Formula & Symmetry & Case & Method & Result \\
\hline
LiYbPb & - & (11-20) film, about 10 Å thick, with Na for the outermost Li & PBEsol & E_vac − E_F 3.07 eV \\
HgBa2P2 & No. 36 & - & r2SCAN & atomic volume 31.1 Å³/atom \\
Cu2TlCsCl4 (010) & No. 23 & 11.9 Å thick film & vdW-DF2 & electron affinity (EA) 3.23 eV \\
Sn3Lu4GeO14 & No. 166 & - & PBEsol & E_onset (α = 10 μm⁻¹) 4.445 eV; R at 589 nm 14.18 %; index of refraction at 589 nm 2.208; Im(ñ) at 589 nm 0.000; index of refraction at 193 nm 2.834; Im(ñ) at 193 nm 1.011 \\
ZnSnAsSb & I212121 & In substituting for Sn, 1 in 8 & r²SCAN+D3(BJ) & energy of substitution -0.13 eV \\
CaBe2Ge2-type Ir2TbSi2 (100) & - & 6.1 Å thick film & HSE06 & computed band gap E_g 0.00 eV \\
PdMoHf4 (110) & No. 123 & 7.0 Å thick film & r2SCAN & mean nearest-neighbour distance 2.774 angstrom; height difference between the highest and lowest nuclei in the film 4.658 angstrom; shortest interatomic distance 2.717 angstrom \\
Cu5Ag2 & No. 139 & - & HSE12s & computed band gap E_g 0.00 eV \\